First-principles data

| formula | space group | case | theory | remark | result |
|---|---|---|---|---|---|
| single gas-phase pair of neutral Ne and Os atoms | - | lowest-energy state found, with respect to the isolated atoms | scalar-relativistic CCSD(T) | not checked against measurements; lacks spin-orbit coupling, which matters here | pair potential V(r) at r = 0.9 Å 128.2 eV; pair potential V(r) at r = 1 Å 81.49 eV; pair potential V(r) at r = 1.1 Å 51.79 eV; pair potential V(r) at r = 1.2 Å 32.94 eV; pair potential V(r) at r = 1.3 Å 21.13 eV; pair potential V(r) at r = 1.4 Å 13.85 eV |
| decomposition of surface-bound CHCHO to surface-bound CHCO and hydrogen adatom on Cu(111) | - | - | r2SCAN+rVV10//rev-vdW-DF2 | not checked against measurements | reaction energy with each species adsorbed separately 0.22 eV |
| the reaction Al(Me-amd)* → Al* + Me-amd* on Ru(10-15) | - | Me-amd: N,N'-dimethylacetamidinate | harmonic transition-state theory on rev-vdW-DF2 | this method missed its lab check on barriers | log10 k_fwd (s⁻¹) at 200 °C 9.9; log10 k_fwd (s⁻¹) at 300 °C 10.5; log10 k_fwd (s⁻¹) at 400 °C 10.9; log10 of the backward rate constant in site⁻¹ s⁻¹ at 300 °C and unit coverages 7.6 |
| HSO3⁻ anion in water | - | singlet, protonated at O; ligand, in any protonation state: sulfite | B3LYP-D4/C-PCM with no outer waters | - | highest ν_harm 3729 cm⁻¹ |
| methylated amorphous SiO2 with 2.8 Si-CH3/nm² and 1.4 OH/nm² (model of SiOCH) | - | dicarbonyl(cyclopentadienyl)(ethyl)ruthenium adsorbed, surface cell area 1.45 nm² | r2SCAN+rVV10 | not checked against measurements; one patch of a glass that a learned potential made; the slab may have a lower form | molecular adsorption energy (negative if bound) -0.77 eV |
| dissociation of adsorbed CH3C(CH2)CH3 into CH3C(CH2)CH2* and H* on Si-terminated Mo3Si(110) | - | - | rev-vdW-DF2 | not checked against measurements | reaction energy with each species adsorbed separately -0.01 eV |
| Zr-substituted Al3Sc(111) (one Al replaced in the terminating Al/Sc plane) | - | - | rev-vdW-DF2 | - | Δz of Zr from the topmost clean-surface atoms (positive outward) 0.12 angstrom; off-center displacement of Zr 0.13 angstrom; Zr–Sc nearest-neighbour distance 2.93 angstrom; Zr–Al nearest-neighbour distance 2.95 angstrom; net Bader charge of Zr 0.44 e; largest atomic displacement in the host lattice 0.09 angstrom |
| rock-salt TiC | Fm-3m | O on the C site (O_C) | r2SCAN meta-GGA | not checked against measurements | triply degenerate eigenvalue of the elastic dipole tensor (> 0 for dilatation of the crystal) -1.3 eV |